Simulation summary

Calculations on Br1 Cu1 S1 Sr1 (space group P4/nmm, tetragonal) with CAM-B3LYP yield a computed VBM–CBM gap of 4.47 eV. With rMS-RPBEl, we obtain for Cu2 Pt1 Sc2 (space group I4/mmm, tetragonal) a computed VBM–CBM gap of 0.00 eV.